First-principles data

| Crystal | Symmetry | System | Functional | Remark | Result |
|---|---|---|---|---|---|
| 4-layer stack of MoSi2N4 in AbBcBbA BcCaCcB CaAbAaC BcCaCcB stacking | - | site letters run upward through the stack, cations lowercase and anions uppercase | DFT-LDA | not checked against measurements | average electrostatic potential at the atoms of layer 2 relative to those of layer 1 (layers numbered from the bottom) 136.8 mV; average electrostatic potential at the atoms of layer 3 relative to those of layer 2 (layers numbered from the bottom) 132.8 mV; average electrostatic potential at the atoms of layer 4 relative to those of layer 3 (layers numbered from the bottom) -133.2 mV |
| cubic gold | Fm-3m | freestanding 1.19-nm-thick (111)-oriented thin film, 5-atomic-layer slab, ordered Cl adsorption on the top side at a coverage of 6.8 × 10¹⁴ atoms/cm², conduction along [10-1] at 300 K | RPBE on rescaled r²SCAN geometries | not checked against measurements; the adsorbed atoms are so close that they probably repel and overlap | width-normalized ballistic conductance 10.3 G₀/nm; area-specific ballistic conductance G_bal/A 0.661 ×10¹⁵ S/m²; ballistic conductance per unit area relative to bulk 0.758; ratio of electrical conductivity to that of the bulk for a common constant relaxation time 0.536; ballistic conductance relative to the clean film along the same crystal direction 0.735 |
| NH3* → NH2* + H* on the Si-terminated Mo5Si3(110) surface | - | - | rev-vdW-DF2 | not checked against measurements | ΔE of reaction with adsorbates at infinite separation -0.86 eV |
| OH-terminated α-cristobalite SiO2(101) with 4.9 single Si-OH groups per nm² | - | band of the O-H stretch of OH bonded to Hf (the 3rd highest in wavenumber of 3 such; one mode per cell) at the reacting site before the step Hf-O-H* + AlMe3 → Hf-O-AlMe2* + CH4 (earlier: HfCl4 binds at O-H and loses Cl as HCl, then H2O replaces the grafted group's Cl with OH, releasing HCl (three times)), slab model with a cell area of 1.6 nm² | r²SCAN+rVV10 | not checked against measurements | IIR per cell (E ⊥ surface) 19 km/mol |
| wurtzite zinc oxide | - | (Na_Zn–N_O) defect complex, global-minimum configuration found for each charge state | DD-r²SCAN | not checked against measurements | relaxation volume for q = -1, EF at the VBM 6.3 Å^3; relaxation volume at charge -1, Fermi level at the bottom of the conduction band 3.8 Å^3; gradient of formation energy against tensile biaxial strain, (001) plane, charge -1, p-type limit (EF at VBM) -92 meV/%; strain derivative of the defect formation energy under uniaxial tension along [100], charge state -1, Fermi level at the VBM -25 meV/% |
| beta-silicon nitride | P63/m | (Mg_Si–Mg_Si) defect complex, global-minimum configuration found for each charge state | DFT (r2SCAN) | the pair may not be bound; the supercell may bias an open shell's anisotropy; not checked against measurements | gradient of formation energy against tensile biaxial strain, (001) plane, charge -3, p-type limit (EF at VBM) -452 meV/%; dE_f/dε for uniaxial stress ∥ [100] (ε > 0 in tension, q = -3, EF = E_VBM, min. over orientations) -199 meV/%; strain coefficient of the formation energy (tension positive) for uniaxial loading along [100] with free lateral relaxation, most positive over orientations, charge -3, Fermi level at EV -87 meV/% |
| amorphous gallium zinc oxide with an atomic Ga:Zn ratio of 1:5 | - | Zn atom (bonded to 3 O and 1 H; to 4 O without the defect; 1.71 Å from the defect) at an O vacancy holding two H (charge 0; as two H on metals; the missing O was bonded to 4 Zn; nearest metals Zn at 2.0 Å, Zn at 2.1 Å, Zn at 2.4 Å, Zn at 2.8 Å and Zn at 2.9 Å) | LAK on r²SCAN geometries | such values missed their lab check; a learned potential made the glass; includes a lasting rearrangement of the glass | ⁶⁷Zn quadrupole coupling constant (C_Q) 29.0 MHz |
| bilayer of GaSe-type GaInS2 (S-Ga-In-S from the bottom) on SnS2 in AbC AccA stacking | - | stacking order: bottom → top, anions: uppercase, in-plane lattices: strained to match | r²SCAN+rVV10 | not checked against measurements | calculated electronic band gap 1.2 eV |